Simulation summary

PBEsol gives Fe₇Mn (I4/mmm) an elastic constant C13 of 182.4 GPa, an elastic constant C33 of 329.7 GPa, an elastic constant C44 of 154.0 GPa, a largest spin moment on one atom of 2.301 μB, a Poisson's ratio (Hill average) of 0.292 and a longitudinal speed of sound in a polycrystal of 6.678 km/s.

PBEsol predicts that IrCo4Ag3 (P3m1) has an elastic constant C13 of 109.0 GPa, an elastic constant C33 of 291.1 GPa, an elastic constant C44 of 38.06 GPa, a largest spin moment on one atom of 1.743 μB, a Poisson's ratio (Hill average) of 0.346 and a longitudinal speed of sound in a polycrystal of 4.835 km/s.

SG4 gives GaInCu₂S₄ (I4̄2m) an elastic constant C13 of 69.33 GPa, an elastic constant C33 of 103.9 GPa, an elastic constant C44 of 40.40 GPa and a Poisson's ratio (Hill average) of 0.340.

r2SCAN predicts that Zn₂Ni₃Mn (P3̄m1) has an elastic constant C13 of 77.49 GPa, an elastic constant C33 of 337.4 GPa, an elastic constant C44 of 64.14 GPa, a largest spin moment on one atom of 3.728 μB, a Poisson's ratio (Hill average) of 0.302 and a longitudinal speed of sound in a polycrystal of 5.561 km/s.

r2SCAN gives NiPdCo₃ (R3m) an elastic constant C13 of 116.1 GPa, an elastic constant C33 of 365.9 GPa, an elastic constant C44 of 72.22 GPa, a largest spin moment on one atom of 2.018 μB and a Poisson's ratio (Hill average) of 0.306.

PBEsol gives Be₂SeTe (I4̄2d) an elastic constant C13 of 46.62 GPa, an elastic constant C33 of 113.8 GPa, an elastic constant C44 of 58.35 GPa, a Poisson's ratio (Hill average) of 0.223, a longitudinal speed of sound in a polycrystal of 5.216 km/s and a transverse speed of sound in a polycrystal of 3.113 km/s.

PBEsol gives Al₅Ga₂Sb₇ (R3m) an elastic constant C13 of 28.05 GPa, an elastic constant C33 of 103.7 GPa, an elastic constant C44 of 26.27 GPa, a Poisson's ratio (Hill average) of 0.265 and a Vickers hardness (empirical estimate) of 4.479 GPa.

PBEsol predicts that LaPdAuIn (R3m) has an elastic constant C13 of 59.32 GPa, an elastic constant C33 of 86.33 GPa, an elastic constant C44 of 31.33 GPa, a Poisson's ratio (Hill average) of 0.347, a longitudinal speed of sound in a polycrystal of 3.372 km/s and a transverse speed of sound in a polycrystal of 1.631 km/s.